DFT results

BLYP run on ScGe [Cmcm], [001], [100] shear strain component = +4.5% finished: calculated band-gap energy = 0.00 eV
hybrid DFT (HSE06) run on Ca3NBi [P63/mmc], in the unit cell of Ca3NSb finished: calculated band-gap energy = 0.99 eV
HSE12s run on Mn2RhB2 [Cmmm] (remark: doubtful) finished: volume = 11.2 Å³ per atom
DFT (PBEsol) run on Ca2Co3Au [R-3m], +1% equibiaxial strain in (10-10) (remark: without LO-TO splitting) finished: highest optical phonon frequency at Γ = 242 1/cm
WC run on Pb4CdHgS4Se2 [P1] (remark: doubtful: it includes the strain energy of another functional's geometry) finished: formation energy referenced to the Cm phases of Pb2CdS2Se and Pb2HgS2Se = 0.297 meV atom⁻¹
DFT (r2SCAN) run on AlB3As4 [R3m], at 16 GPa finished: cell length a = 3.377 angstrom, lattice constant c = 34.29 angstrom, crystal density = 5.281 g/cm^3, average nearest-neighbor distance ⟨dNN⟩ = 2.045 angstrom, minimum first-shell coordination distance d_min of B = 2.003 angstrom, d_max from B to its first coordination shell = 2.055 angstrom
HISS run on CuAl2-type Ta2Ni [I4/mcm] finished: calculated band-gap energy = 0.00 eV [expt.: band gap 0 eV (C16, a metal, no gap)]
DFT (PBEsol) run on MgSr2Zn [Fm-3m], in the unit cell of MgLa2Zn finished: density of states N(E) averaged over approximately EF ± 0.2 eV = 0.615 states/eV per atom, mean carrier speed at the Fermi energy = 4.624 10⁵ m/s, intraband plasma frequency ωp (isotropic average) = 3.885 eV, mean ρ0 × λ over crystal directions = 17.92 10⁻¹⁶ Ω m²
MACE-MPA-0 (machine-learned potential) run on K2PbI4 [C2/m] finished: arithmetic mean of the Voigt and Reuss shear moduli = 5.61 GPa, Young's modulus (Voigt–Reuss–Hill average) = 14.49 GPa, Poisson's ratio from the Hill-averaged bulk and shear moduli = 0.292, polycrystalline P-wave velocity = 2.163 km/s, polycrystalline shear wave velocity = 1.172 km/s, Debye temperature from elastic constants = 108.6 K
N12 run on Cu2CdTiS4 [I-42m] finished: E_form = -0.64 eV per atom
DFT (PBEsol) run on Ba3SrHf4O12 [Amm2], +3.6% biaxial strain in the (001) plane finished: strain energy per atom = 33.16 meV atom⁻¹, mean in-plane stress (negative in compression) = 10.13 GPa
DFT (r2SCAN) run on NbRh [P2/m] (remark: without LO-TO splitting) finished: highest optical phonon frequency at Γ = 206 1/cm
hybrid DFT (HSE06) run on BaHfBi2 [R-3m], -2% equibiaxial strain in (0001) finished: lowest zone-center optical phonon frequency (negative if imaginary) = 72.58 1/cm
PET-OMat-S (machine-learned potential) run on La2CuGaAl6 [P4mm] finished: arithmetic mean of the Voigt and Reuss shear moduli = 44.13 GPa, Young's modulus (Voigt–Reuss–Hill average) = 110.6 GPa, elastic constant C11 = 125.8 GPa, elastic constant C12 = 37.56 GPa, elastic constant C13 = 57.90 GPa, elastic constant C33 = 113.8 GPa
hybrid DFT (HSE06) run on W2CrSe4Te2 [P3m1], -3.6% [0001] uniaxial strain (remark: not the ground state; doubtful) finished: calculated band-gap energy = 1.17 eV
DFT-LDA run on SbRh3 [Pm-3m], -2.4% biaxial strain in the (001) plane finished: volume = 14.4 Å³ per atom